r²SCAN gives AgAuF7 (Pnma, orthorhombic) a mean Bader charge (Ag) of 1.37 e, a mean Bader charge (Au) of 2.20 e and a mean Bader charge (F) of -0.51 e. r²SCAN gives YPdCu4 (P-6m2, hexagonal) a mean Bader charge (Y) of 1.77 e, a mean Bader charge (Pd) of -0.84 e and a mean Bader charge (Cu) of -0.23 e. r²SCAN gives LaAg6In6 (Immm, orthorhombic) a mean Bader charge (La) of 1.40 e, a mean Bader charge (Ag) of -0.33 e and a mean Bader charge (In) of 0.09 e. r²SCAN predicts that La5Mg4Zn (P4/mmm, tetragonal) has a mean Bader charge (La) of 0.74 e, a mean Bader charge (Mg) of -0.59 e and a mean Bader charge (Zn) of -1.33 e. r²SCAN predicts that Ta2NbZn (P4/mmm, tetragonal) has a mean Bader charge (Ta) of 0.29 e, a mean Bader charge (Nb) of 0.10 e and a mean Bader charge (Zn) of -0.68 e. r²SCAN predicts that EuIr4In2Ge4 (I-42m, tetragonal) has a mean Bader charge (Eu) of 1.41 e, a mean Bader charge (Ir) of -1.02 e, a mean Bader charge (In) of 0.68 e and a mean Bader charge (Ge) of 0.33 e. r²SCAN predicts that Ca3CuZn8 (R3m, rhombohedral) has a mean Bader charge (Ca) of 1.30 e, a mean Bader charge (Cu) of -0.27 e and a mean Bader charge (Zn) of -0.45 e. r2SCAN+U predicts that cobalt orthoarsenate (P21/c, monoclinic) has a mean Bader charge (Co) of 1.46 e, a mean Bader charge (As) of 2.82 e and a mean Bader charge (O) of -1.25 e. r²SCAN gives YAgSnS3 (Pnma, orthorhombic) a mean Bader charge (Ag) of 0.35 e, a mean Bader charge (Y) of 2.02 e, a mean Bader charge (Sn) of 1.11 e and a mean Bader charge (S) of -1.16 e. r²SCAN predicts that Ta2NbPt8 (C2/m) has a mean Bader charge (Ta) of 1.79 e, a mean Bader charge (Nb) of 1.70 e and a mean Bader charge (Pt) of -0.66 e. r²SCAN predicts that Zr3MnSi2 (Pnma, orthorhombic) has a mean Bader charge (Zr) of 1.17 e, a mean Bader charge (Mn) of -0.11 e and a mean Bader charge (Si) of -1.70 e. r²SCAN gives CsHgF4 (C2/c, monoclinic) a mean Bader charge (Cs) of 0.94 e, a mean Bader charge (Hg) of 1.60 e and a mean Bader charge (F) of -0.63 e.